Computed values

harmonic transition-state theory on rev-vdW-DF2 gives the reaction AlClI3* → AlClI2* + I* on Al/Co-terminated CoAl(110) (remark: this method missed its lab check on barriers; the saddle is mainly another motion than the bond's breaking) a log10 of the forward rate constant in s⁻¹ at 200 °C of 11.8, a log10 of the forward rate constant in s⁻¹ at 300 °C of 11.9 and a log10 of the forward rate constant in s⁻¹ at 400 °C of 12.0.
harmonic transition-state theory on r2SCAN+rVV10//rev-vdW-DF2 predicts that the reaction Ti(CH3)I3* + H* → TiI3* + CH4* on Al-terminated Al3Ti(110) (remark: the same calculation in rev-vdW-DF2 missed its lab check on barriers; may include the slab's own magnetism; a lower path, on which other bonds change too, may exist) has a 200 °C forward rate constant per site at unit coverages, log10(k/s⁻¹) of 0.6, a 300 °C forward rate constant per site at unit coverages, log10(k/s⁻¹) of 3.0 and a 400 °C forward rate constant per site at unit coverages, log10(k/s⁻¹) of 4.6.
harmonic transition-state theory on rev-vdW-DF2 predicts that cleavage of hydrogen from surface-bound CH3N(CH2)CH2, with CH3N(CH)CH2 and H both staying adsorbed, on RuAl(100) terminated by aluminum (remark: this method missed its lab check on barriers) has a log10 of the forward rate constant in s⁻¹ at 200 °C of 2.3, a log10 of the forward rate constant in s⁻¹ at 300 °C of 4.3, a log10 of the forward rate constant in s⁻¹ at 400 °C of 5.8 and a log10 kb (s⁻¹ per site, unit coverages) at 300 °C of 8.6.
harmonic transition-state theory on RPBE//rev-vdW-DF2 gives the reaction Ru(PhEt)* + O* → Ru(cyclo[C(CHCH3)CHCHCHCHCH])* + OH* on Ru(10-11) (PhEt: ethylbenzene) (remark: the barrier may be too low, as DFT didn't follow the whole path) a 200 °C forward rate constant per site at unit coverages, log10(k/s⁻¹) of 0.7, a 300 °C forward rate constant per site at unit coverages, log10(k/s⁻¹) of 2.8, a 400 °C forward rate constant per site at unit coverages, log10(k/s⁻¹) of 4.4 and a log10 kb (s⁻¹ per site, unit coverages) at 300 °C of 7.6.
harmonic transition-state theory on r2SCAN+rVV10//rev-vdW-DF2 predicts that IrF6* + Al* → IrF5* + AlF* on Ir(111) (remark: the same calculation in rev-vdW-DF2 missed its lab check on barriers; the barrier may be too low, as DFT didn't follow the whole path) has a 200 °C forward rate constant per site at unit coverages, log10(k/s⁻¹) of 11.3, a 300 °C forward rate constant per site at unit coverages, log10(k/s⁻¹) of 11.5, a 400 °C forward rate constant per site at unit coverages, log10(k/s⁻¹) of 11.7 and a log10 kb (s⁻¹ per site, unit coverages) at 300 °C of -17.6.
harmonic transition-state theory on optB88-vdW//rev-vdW-DF2 gives the reaction Mo(N(CH3)2)* → Mo(CH3NCH2)* + H* on Si-terminated hexagonal MoSi2(10-11) (remark: the same calculation in rev-vdW-DF2 missed its lab check on barriers; the surface itself rearranges; the barrier may be too low, as DFT didn't follow the whole path) a log10 of the forward rate constant in s⁻¹ at 200 °C of 5.3, a log10 of the forward rate constant in s⁻¹ at 300 °C of 6.6, a log10 of the forward rate constant in s⁻¹ at 400 °C of 7.5 and a log10 kb (s⁻¹ per site, unit coverages) at 300 °C of 8.6.
harmonic transition-state theory on RPBE//rev-vdW-DF2 predicts that Al(CH3)2* dissociation into Al(CH3)* and CH3* on Mo(111) has a log10 of the forward rate constant in s⁻¹ at 200 °C of 7.7, a log10 of the forward rate constant in s⁻¹ at 300 °C of 8.5, a log10 of the forward rate constant in s⁻¹ at 400 °C of 9.1 and a log10 kb (s⁻¹ per site, unit coverages) at 300 °C of 8.3.
harmonic transition-state theory on RPBE//rev-vdW-DF2 gives CH2CCCH* dissociation into CH2CC* and CH* on Rh(211) a log10 of the forward rate constant in s⁻¹ at 200 °C of 0.8, a log10 of the forward rate constant in s⁻¹ at 300 °C of 2.9, a log10 of the forward rate constant in s⁻¹ at 400 °C of 4.5 and a log10 kb (s⁻¹ per site, unit coverages) at 300 °C of -2.9.
harmonic transition-state theory on rev-vdW-DF2 gives the reaction Zn(iPr-amd)* → Zn* + iPr-amd* on Co(0001) (iPr-amd: N,N'-diisopropylacetamidinate) (remark: this method missed its lab check on barriers) a log10 of the forward rate constant in s⁻¹ at 200 °C of 8.2, a log10 of the forward rate constant in s⁻¹ at 300 °C of 8.8, a log10 of the forward rate constant in s⁻¹ at 400 °C of 9.3 and a log10 kb (s⁻¹ per site, unit coverages) at 300 °C of 6.5.
harmonic transition-state theory on rev-vdW-DF2 predicts that the elementary step BBB* → B2* + B* at the Al/Sc-terminated (111) surface of Al3Sc (remark: this method missed its lab check on barriers; the surface itself rearranges) has a log10 of the forward rate constant in s⁻¹ at 200 °C of 4.1, a log10 of the forward rate constant in s⁻¹ at 300 °C of 5.7 and a log10 of the forward rate constant in s⁻¹ at 400 °C of 6.8.
harmonic transition-state theory on RPBE//rev-vdW-DF2 predicts that CH2CCH* dissociation to CH2* + CHC* on NiSi2(111)-Si has a log10 of the forward rate constant in s⁻¹ at 200 °C of -7.8, a log10 of the forward rate constant in s⁻¹ at 300 °C of -3.9, a log10 of the forward rate constant in s⁻¹ at 400 °C of -1.2 and a log10 kb (s⁻¹ per site, unit coverages) at 300 °C of 3.8.
harmonic transition-state theory on RPBE//rev-vdW-DF2 predicts that CHCHCH* dissociation to C2H2* + CH* on CoSi2(111)-Si has a log10 of the forward rate constant in s⁻¹ at 200 °C of -1.1, a log10 of the forward rate constant in s⁻¹ at 300 °C of 1.3, a log10 of the forward rate constant in s⁻¹ at 400 °C of 3.0 and a log10 kb (s⁻¹ per site, unit coverages) at 300 °C of 9.0.
harmonic transition-state theory on RPBE//rev-vdW-DF2 gives the surface reaction HCN(ads) → CH(ads) + N(ads) on C49-TiSi2(021) with Si termination (lattice parameters a < c < b) a log10 of the forward rate constant in s⁻¹ at 200 °C of 5.8, a log10 of the forward rate constant in s⁻¹ at 300 °C of 7.1, a log10 of the forward rate constant in s⁻¹ at 400 °C of 8.0, a log10 kb (s⁻¹ per site, unit coverages) at 300 °C of -3.1 and a log10 of the reactive sticking coefficient at 300 °C of -0.8.
harmonic transition-state theory on rev-vdW-DF2 predicts that SiICH2CHCH2* decomposition to CH2CHCH2* + SiI* on an Si-terminated PtSi(011) slab with axes labelled so that b < a < c (remark: this method missed its lab check on barriers) has a log10 of the forward rate constant in s⁻¹ at 200 °C of 7.7, a log10 of the forward rate constant in s⁻¹ at 300 °C of 8.8, a log10 of the forward rate constant in s⁻¹ at 400 °C of 9.6 and a log10 kb (s⁻¹ per site, unit coverages) at 300 °C of 10.2.
harmonic transition-state theory on optB88-vdW//rev-vdW-DF2 gives the Ta(CH3NCH2)* → Ta* + CH3NCH2* step on aluminum-terminated Al3Ta(110) (remark: the same calculation in rev-vdW-DF2 missed its lab check on barriers) a log10 of the forward rate constant in s⁻¹ at 200 °C of -2.7, a log10 of the forward rate constant in s⁻¹ at 300 °C of 0.2, a log10 of the forward rate constant in s⁻¹ at 400 °C of 2.3 and a log10 kb (s⁻¹ per site, unit coverages) at 300 °C of 9.7.
harmonic transition-state theory on RPBE//rev-vdW-DF2 predicts that the reaction CH2CHCCH* → CHCHCCH* + H* on Ni/Si-terminated NiSi(010) (axes b < a < c) has a log10 of the forward rate constant in s⁻¹ at 200 °C of 4.3, a log10 of the forward rate constant in s⁻¹ at 300 °C of 5.9, a log10 of the forward rate constant in s⁻¹ at 400 °C of 7.0, a log10 kb (s⁻¹ per site, unit coverages) at 300 °C of 5.2 and a log10 of the reactive sticking coefficient at 300 °C of 0.0.
harmonic transition-state theory on rev-vdW-DF2 predicts that the reaction SiI* + H* → HI* + Si* on Si-terminated TaSi2(10-12) (remark: this method missed its lab check on barriers; the saddle is mainly another motion than the bond's breaking) has a 200 °C forward rate constant per site at unit coverages, log10(k/s⁻¹) of -4.8, a 300 °C forward rate constant per site at unit coverages, log10(k/s⁻¹) of -1.4, a 400 °C forward rate constant per site at unit coverages, log10(k/s⁻¹) of 0.9 and a log10 kb (s⁻¹ per site, unit coverages) at 300 °C of 9.5.
harmonic transition-state theory on r2SCAN+rVV10//rev-vdW-DF2 gives the decomposition of CH2CCHCC* to CHCCHCC* and H* on the Sc/Si-terminated (010) surface of ScSi indexed with c < a < b (remark: the same calculation in rev-vdW-DF2 missed its lab check on barriers) a log10 of the forward rate constant in s⁻¹ at 200 °C of 2.8, a log10 of the forward rate constant in s⁻¹ at 300 °C of 4.6, a log10 of the forward rate constant in s⁻¹ at 400 °C of 5.9 and a log10 kb (s⁻¹ per site, unit coverages) at 300 °C of 4.3.
harmonic transition-state theory on optB88-vdW//rev-vdW-DF2 predicts that the reaction CH3C(C)CH* → CH3CC* + CH* on W(110) (remark: the same calculation in rev-vdW-DF2 missed its lab check on barriers) has a log10 of the forward rate constant in s⁻¹ at 200 °C of 8.4, a log10 of the forward rate constant in s⁻¹ at 300 °C of 9.1, a log10 of the forward rate constant in s⁻¹ at 400 °C of 9.7 and a log10 kb (s⁻¹ per site, unit coverages) at 300 °C of -1.7.
harmonic transition-state theory on r2SCAN+rVV10//rev-vdW-DF2 predicts that the reaction CHNH* → CNH* + H* on Si-terminated tetragonal WSi2(112) (remark: the same calculation in rev-vdW-DF2 missed its lab check on barriers; the surface itself rearranges; the barrier may be too low, as DFT didn't follow the whole path) has a log10 of the forward rate constant in s⁻¹ at 200 °C of 1.5, a log10 of the forward rate constant in s⁻¹ at 300 °C of 3.5, a log10 of the forward rate constant in s⁻¹ at 400 °C of 4.9 and a log10 kb (s⁻¹ per site, unit coverages) at 300 °C of 2.2.